We ran PBEsol ΔSCF on r2SCAN+rVV10 geometries on a C atom (bonded to 3 H and C; one of 2 alike) of intact adsorbed AlMe2(OiPr) on α-quartz SiO2(0001) surface at a geminal hydroxyl coverage of 9.7 nm⁻² (adsorbate coverage of 0.70 per nm²) (remark: its lab check passed, but had no case like this) and found that its core-level C 1s binding energy (from the vacuum level of the adsorbate-free surface, calibrated to one measured line) is 289.81 eV.

We ran transition-state theory on r2SCAN+rVV10 on the reaction Si-Si + H2 → Si-H + H-Si of one molecule with one Si-Si bond in hydrogenated amorphous silicon carbide (a-SiC:H, 42 at.% H, Si40C44H60 cell) (at one 2.4 Å bond selected for low transition-state energy, attacked Si coordinated by 3 C and 1 Si, leaving Si by 3 C and 1 Si, its other bonds at 96°, 101° and 118° to the breaking bond) (remark: not checked against measurements; the glass is a bond-switching model; other bonds change too; the highest of 2 saddles; no tunnelling or back reaction) and found that its log10 of the prefactor in s⁻¹ (including the zero-point term, 25 °C) is 10.0, its log10 of the rate constant in s⁻¹ (once the molecule is beside the bond, 400 °C) is -5.8, its log10 of the rate per bond in s⁻¹ (in equilibrium with the gas at 1 bar, 400 °C) is -8.7, its log10 of the prefactor in s⁻¹ (including the zero-point term, 400 °C) is 9.7, its log10 of the rate constant in s⁻¹ (once the molecule is beside the bond, 900 °C) is 0.6 and its log10 of the rate per bond in s⁻¹ (in equilibrium with the gas at 1 bar, 900 °C) is -2.3.

We ran GGA-PBEsol on Au on Co's site next to a vacancy of Co in fluorite-type CoSi2 (Fm-3m) (in the lowest form on its migration path) (remark: not checked against measurements) and found that its relaxation volume is 6.7 Å³.

When gaseous W(NH3) (name: amminetungsten) is calculated with ωB97X-D3(BJ), the Hirshfeld charge on the W atom is -0.28 e, the Hirshfeld charge on the ammine ligand is 0.28 e, the Hirshfeld spin population on the W atom is 3.91 and the Hirshfeld spin population on the ammine ligand is 0.09.

When the gas-phase dissociative electron attachment e⁻ + SbF2Cl → SbFCl⁻ + F is calculated with PBE0-D3(BJ)//ωB97X-D3(BJ) (remark: not checked against measurements; a ground state's spin is unsure), the thermochemical threshold energy at 0 K is 3.08 eV.

When the reaction [C2H5O]* + Ru(EtCp)2 → EtCp* + [C2H5O]Ru(EtCp) (Ru(EtCp)2 = bis(ethylcyclopentadienyl)ruthenium) at a full inhibitor layer of ethanol (bound by EtOH → C2H5O* + ½ H2; 5.4 per nm²), less one molecule per cell, on bare Co(0001) (1.47 nm² cell) is calculated with r2SCAN+rVV10 (remark: not checked against measurements; a lower path may exist; from a constrained structure, not a true saddle; the reference layer relaxed to a lower form), the transition-state energy (relative to the separated reactants) is 3.35 eV and the activation barrier (from the adsorbed state) is 3.95 eV.

When the (111) surface of HfSi (Pnma) (outer planes as cut: Si/Hf/Si/Hf at depths of 0.0/0.7/0.8/1.1 Å, axes: 6.9 × 3.8 × 5.2 Å) is calculated with optB88-vdW//rev-vdW-DF2 (remark: not checked against measurements), the work function is 4.43 eV.

We ran HISS on molecular O2 at an interstitial site in a-InGaZnO4 with a reduced density of 5.24 g/cm³ (site: beside a void, form at q = 0: triplet O2, metal bonds: none on either O) (remark: a learned potential made the glass; not checked against measurements, and a related check on crystals missed; one site in one model; includes a lasting rearrangement of the glass) and found that its effective correlation energy U is -0.48 eV.

When Ni2SnP (Pnma) (r2SCAN structure, axes b < c < a) is calculated with r2SCAN + Boltzmann transport with a constant mean free path (remark: this method missed its lab check; so anisotropic that a polycrystal's value can lie far from the mean), the ordinary weak-field Hall coefficient at 295 K (negative if electron-like) (field along a) is 4.08 ×10⁻¹⁰ m³/C, the ordinary weak-field Hall coefficient at 295 K (negative if electron-like) (field along b) is -1.28 ×10⁻¹⁰ m³/C, the ordinary weak-field Hall coefficient at 295 K (negative if electron-like) (field along c) is 1.14 ×10⁻¹⁰ m³/C and the ordinary weak-field Hall coefficient at 295 K (negative if electron-like) (averaged over directions) is 1.32 ×10⁻¹⁰ m³/C.

We ran r2SCAN + spin-orbit coupling on ZrSi2-type HfSi2 (remark: not checked against measurements) and found that its ballistic conductance per area (across the (111) plane) is 0.372 ×10¹⁵ S/m² and its ballistic conductance per area (mean over all planes) is 0.334 ×10¹⁵ S/m².

We ran r2SCAN+rVV10 on a 6-atom tungsten cluster supported on bare β-Si3N4(0001) (unreacted on the surface) (remark: this method missed its lab check; rests on an intact structure that is metastable against reacting with the surface; the surface is metastable, as it has a lower form; the flat form isn't level) and found that its energy of the heaped or upright form less the flat-lying form is -0.47 eV.

When the reaction MoCp2H2 → MoH2(C5H5)* + C5H5* (MoCp2H2 = bis(cyclopentadienyl)dihydridomolybdenum) on bare Pt(111) (1.07 nm² cell) is calculated with r2SCAN+rVV10 (remark: its electronic state is in doubt), the Bader charge of the reacting Mo atom at the transition state is 1.36 e.

When the gas-phase dissociation AlMe2(CF3)⁺ → AlMe2 + CF3⁺ is calculated with ωB97M-V//ωB97X-D3(BJ) (remark: not checked against measurements), the dissociation energy at 0 K is 3.21 eV.

We ran LAK + Boltzmann transport with a constant mean free path on Li2AgPb (F-43m) (relaxed using the r2SCAN functional) (remark: not checked against measurements) and found that its transverse orbital magnetoresistance Δρ/ρ (averaged over three axes, with field times mean free path at 100 T nm) is 0.75 %, its transverse orbital magnetoresistance Δρ/ρ (averaged over three axes, with field times mean free path at 1000 T nm) is 24 %, its longitudinal orbital magnetoresistance Δρ/ρ (averaged over three axes, with field times mean free path at 100 T nm) is 0.80 % and its longitudinal orbital magnetoresistance Δρ/ρ (averaged over three axes, with field times mean free path at 1000 T nm) is 19 %.

When the gas-phase reaction InHF2 → InF2 + H is calculated with r2SCAN-D4//PBE0-D3(BJ) (remark: not checked against measurements), the bond dissociation enthalpy at 298 K is 276.0 kJ/mol.

We ran r2SCAN ΔSCF on HSE06 geometries on an O atom (bonded to 2 Si at 1.61 to 1.67 Å with an angle of 137°; 3.3 Å from the defect's centre; 0.4 Å into the amorphous SiO2 from the interface) at a Si dangling bond (backed by three Si, a centre of the Pb family) (charge -1; 0.6 Å into the Si from the interface) in a stack of SiO2/Si(110) stack (remark: atoms' shifts narrowly missed their lab check; one small model of the interface) and found that its core-level O 1s binding-energy shift (relative to the same atom without the defect) is -0.56 eV.

We ran harmonic transition-state theory on RPBE//rev-vdW-DF2 on the reaction MoCp(CO)* → Mo(CO)* + (Cp)* on Mo(110) and found that its log10 of the backward rate constant in s⁻¹ (300 °C, per site at unit coverages) is 5.7.

We ran r2SCAN ΔSCF on Sn on Hf's site in monoclinic HfO2 (P21/c) (charge 0, atom: O with 1 Sn at 2.11 Å and 3 Hf at 2.18 to 2.28 Å, 2.1 Å from the defect) (remark: such values missed their lab check) and found that its core-level O 1s binding-energy shift (relative to the same site in the perfect crystal) is 0.09 eV, its core-level O 1s binding-energy shift (relative to the mean over O's sites in the perfect crystal) is 0.34 eV, its initial-state part of the O 1s shift (relative to the same site in the perfect crystal) is 0.21 eV and its final-state (screening) part of the O 1s shift (relative to the same site in the perfect crystal) is -0.12 eV.

We ran RPBE//rev-vdW-DF2 on the elementary step SiCl2I* + * → SiClI* + Cl* on NbSi2(10-12) with Si termination (remark: not checked against measurements) and found that its reaction energy (each species adsorbed separately) is -0.22 eV.

We ran LDA on Ca-substituted perovskite SrHfO3 (2 Ca on Sr sites per 8 formula units) (one quasi-random atomic arrangement, lattice vectors frozen at their stress-free values, symmetry P21/m, pseudo-cubic axes a, b, c from shortest to longest, one domain at 0 K) (remark: not checked against measurements) and found that its permittivity between fields of ±1 MV/cm (along a) is 31.3, its polarization induced by 1 MV/cm (along a) is 2.68 μC/cm² and its energy density stored at 1 MV/cm (along a) is 1.34 J/cm³.

We ran r2SCAN+rVV10 on a 5-atom Sn cluster on hydroxylated α-Al2O3(0001), with 15.3 bridging OH per nm² (lowest heaped or upright form) and found that its shortest Sn-Sn distance within the cluster is 2.80 Å, its shortest distance to a surface O atom is 2.23 Å, its net Bader charge on the cluster is -0.01 e, its net Hirshfeld spin moment on the cluster is 0.0 μB and its adhesion energy against the free cluster frozen in this shape (positive if bound) is 1.32 eV.

We ran RPBE//rev-vdW-DF2 on the reaction SiH3I* → SiH3* + I* on Si-terminated Mo3Si(110) (remark: it probably has a faster way to split) and found that its activation barrier from the adsorbed reactant is 0.11 eV and its energy of the transition state relative to the gas-phase reactant is -0.84 eV.

We ran HSE06-D3(BJ) on r2SCAN+rVV10 geometries on antiparallel bilayer SnSe2 sliding from AbC AcB to AbC BaC stacking (under +2% biaxial strain, stacking listed bottom to top, anions in uppercase) (remark: not checked against measurements) and found that its change in the electrostatic potential step (vacuum above minus below) is -42.3 mV and its switchable 2D polarization (half the magnitude of the change in the vertical dipole per area) is 0.187 pC/m.

We ran CCSD(T)//ωB97X-D3(BJ) on the gas-phase dissociative electron attachment e⁻ + MgEtCl → MgCl⁻ + C2H5 (remark: not checked against measurements) and found that its thermochemical threshold energy at 0 K is 0.86 eV.